Calculated properties

Task: estimate the HISS result for O-deficient site (V_O) with added F close to the a-HfO2/a-Al2O3 interface (5.0 Å into the a-Al2O3 from interface 1) (remark: one site in one model; not checked against measurements).
Answer: Eb(F) at EF = EC of a-HfO2 (vs. free F atom, Eb > 0 means bound) 4.72 eV

Q: What does r²SCAN give for an N dangling bond (backed by two Si) with added F near the interface of nitrided SiO2 on Si0.75Ge0.25(110) strained to Si (distance from interface 2 into the Si0.75Ge0.25: 0.2 Å) (remark: one site in one model; the defect moves or rebonds away from this site; the site was built around H, so may be tight; a lower structure may be missing; not checked against measurements)?
A: The binding energy with respect to atomic F (positive = exothermic binding), q = 0 → 0 is 1.14 eV, the binding energy of F in the p-type limit (EF at the Si0.75Ge0.25 VBM, free-atom reference, positive if bound) is 1.01 eV, the binding energy relative to an isolated F atom with the Fermi level at midgap of Si0.75Ge0.25 (positive = bound) is 1.14 eV and the energy released on binding a free F atom with the Fermi level at the bottom of the Si0.75Ge0.25 conduction band is 1.14 eV.

Task: estimate the HSE result for a Ga dangling bond (backed by three N) with added F near the interface of SiO2 on GaN(1-100) (0.6 Å into the GaN from interface 1) (remark: one site in one model; the site was built around H, so may be tight; a lower structure may be missing; not checked against measurements).
Answer: binding energy with respect to atomic F (positive = exothermic binding), q = 0 → 0 5.04 eV, binding energy of F in the p-type limit (EF at the GaN VBM, free-atom reference, positive if bound) 2.19 eV, binding energy relative to an isolated F atom with the Fermi level at midgap of GaN (positive = bound) 3.80 eV and energy released on binding a free F atom with the Fermi level at the bottom of the GaN conduction band 5.04 eV

Q: What does HISS give for a Si dangling bond with three O back-bonds plus an added F atom near the interface between SiO2 and Si(111) (4.8 Å into the a-SiO2 from interface 2) (remark: one site in one model; the site was built around H, so may be tight; a lower structure may be missing; not checked against measurements)?
A: The binding energy with respect to atomic F (positive = exothermic binding), q = 0 → 0 is 7.10 eV, the energy gained on binding a free fluorine atom when the Fermi level lies at the valence band maximum of silicon is 6.94 eV, the binding energy Eb with respect to a free F atom (EF at Si mid-gap, Eb > 0 if bound) is 7.10 eV and the E_bind (isolated F atom reference, EF = E_CBM(Si), > 0 if bound) is 7.10 eV.

Task: estimate the r²SCAN result for the oxygen vacancy with added fluorine near the interface between Al2O3 and (001) germanium (0.4 Å into the amorphous Al2O3 from interface 1, the upper (001) face of germanium against Al2O3) (remark: one site in one model; includes a wider rearrangement of the stack; the carrier is trapped on other atoms nearby; its rebonding leaves an atom further out short of a bond; its depth differs with its charge; not checked against measurements).
Answer: binding energy with respect to atomic F (positive = exothermic binding), q = -1 → -1 5.18 eV

Q: What does r²SCAN give for Al replacing In, plus added F, near the interface of an amorphous HfO2 layer on amorphous In2O3 (0.3 Å into the a-In2O3 from interface 1) (remark: one site in one model; the passivant doesn't stay bonded at the defect; not checked against measurements)?
A: The binding energy Eb referenced to an isolated F atom, positive for a bound state, for the Fermi level at the middle of the amorphous In2O3 band gap is 2.61 eV and the Eb(F) at EF = EC of a-In2O3 (vs. free F atom, Eb > 0 means bound) is 3.18 eV.

Q: What does r²SCAN give for an O vacancy with added F near the interface of monoclinic HfO2(001) on amorphous SiO2 (0.8 Å inside the m-HfO2 layer, measured from interface 2) (remark: one site in one model; not checked against measurements)?
A: The binding energy with respect to atomic F (positive = exothermic binding), q = +1 → +1 is 7.39 eV and the binding energy with respect to atomic F (positive = exothermic binding), q = 0 → 0 is 6.54 eV.

Task: estimate the HSE result for F added to a threefold-coordinated C atom (bonded to three Si) near the interface of SiO2 with the polar surfaces of 4H-SiC (model 2) (1.0 Å from the SiO2/4H-SiC(000-1) C-face interface (interface 2), on the 4H-SiC side) (remark: one site in one model; the site was built around H, so may be tight; a lower structure may be missing; not checked against measurements).
Answer: binding energy with respect to atomic F (positive = exothermic binding), q = 0 → 0 3.47 eV, binding energy relative to an isolated F atom (positive if bound) with the Fermi level at the 4H-SiC valence band maximum 3.47 eV, energy gain on capture of a neutral F atom from vacuum (Fermi level at the centre of the 4H-SiC gap, positive if exothermic) 3.47 eV and binding energy relative to an isolated F atom with the Fermi level at the conduction band minimum of 4H-SiC (positive = bound) 1.92 eV

Q: What does r²SCAN give for O-deficient site (V_O) with added F close to the a-ZrO2/a-Al2O3 interface (0.1 Å into the a-Al2O3 from interface 1) (remark: one site in one model; the defect moves or rebonds away from this site; not checked against measurements)?
A: The Eb(F) at EF = EC of a-ZrO2 (vs. free F atom, Eb > 0 means bound) is 6.32 eV.

Task: estimate the r²SCAN result for Sn replacing Ga, plus added F, near the interface of an amorphous HfO2 layer on amorphous InGaZnO4 (1.1 Å into the a-InGaZnO4 from interface 1) (remark: one site in one model; a lower state of another sort isn't counted; includes a wider rearrangement of the stack; not checked against measurements).
Answer: binding energy with respect to atomic F (positive = exothermic binding), q = +1 → +1 2.90 eV, binding energy Eb referenced to an isolated F atom, positive for a bound state, for the Fermi level at the middle of the amorphous InGaZnO4 band gap 2.90 eV and Eb(F) at EF = EC of a-InGaZnO4 (vs. free F atom, Eb > 0 means bound) 3.63 eV

Task: estimate the HISS result for N_O with an additional F near the a-SiO2/a-InGaZnO4 interface, model 2 (1.5 Å into the a-InGaZnO4 from interface 1) (remark: one site in one model; the defect moves or rebonds away from this site; an unsure charge correction; includes a wider rearrangement of the stack; its depth differs with its charge; not checked against measurements).
Answer: binding energy with respect to atomic F (positive = exothermic binding), q = +4 → +4 3.44 eV

Q: What does r²SCAN give for an arsenic dangling bond with two Ga neighbours and one Al neighbour plus an added F atom, near an Al2O3/GaAs(001) (As-terminated) interface (in GaAs, 1.0 Å from the lower As-terminated GaAs(001)/Al2O3 interface (no. 2)) (remark: one site in one model; the site was built around H, so may be tight; a lower structure may be missing; the passivant doesn't stay bonded at the defect; the defect moves or rebonds away from this site; not checked against measurements)?
A: The energy released on binding a free F atom with the Fermi level at the bottom of the GaAs conduction band is 5.53 eV.

Task: estimate the r²SCAN result for N on O's site with added F near the interface of amorphous Al2O3 on amorphous InGaZnO4 (0.2 Å into the amorphous InGaZnO4 from interface 1) (remark: one site in one model; its depth differs with its charge; not checked against measurements).
Answer: binding energy with respect to atomic F (positive = exothermic binding), q = +1 → +1 4.16 eV, binding energy with respect to atomic F (positive = exothermic binding), q = 0 → 0 3.96 eV, binding energy with respect to atomic F (positive = exothermic binding), q = -1 → -1 4.14 eV and Eb(F) at EF = EC of a-InGaZnO4 (vs. free F atom, Eb > 0 means bound) 4.14 eV

Q: What does HISS give for an O vacancy with added F near the interface of orthorhombic Hf0.5Zr0.5O2(100) on amorphous SiO2 (3.0 Å into the orthorhombic Hf0.5Zr0.5O2 from interface 1) (remark: one site in one model; a nearby site is lower; a lower state of another sort isn't counted; not checked against measurements)?
A: The binding energy (positive if bound) relative to a free F atom (Fermi level at the VBM of orthorhombic Hf0.5Zr0.5O2) is 2.30 eV and the binding energy (positive if bound) relative to a free F atom (Fermi level at mid-gap of orthorhombic Hf0.5Zr0.5O2) is 5.52 eV.

Q: What does HISS give for a Se vacancy with added F close to the interface between amorphous Al2O3 and the underlying monolayer WSe2 (1.6 Å inside the WSe2 monolayer, measured from interface 1) (remark: one site in one model; not checked against measurements)?
A: The energy released on binding a free F atom, Fermi level at the conduction band minimum of monolayer WSe2 is 5.91 eV.

Task: estimate the HSE result for an In dangling bond (backed by two P and one O) with added F near the interface of Al2O3 on In-terminated InP(001) (0.4 Å into the InP from interface 1, the upper cation-terminated (001) face of InP against Al2O3) (remark: one site in one model; the site was built around H, so may be tight; a lower structure may be missing; the passivant also bonds to other atoms; not checked against measurements).
Answer: binding energy with respect to atomic F (positive = exothermic binding), q = 0 → 0 5.07 eV and energy released on binding a free F atom with the Fermi level at the bottom of the InP conduction band 5.07 eV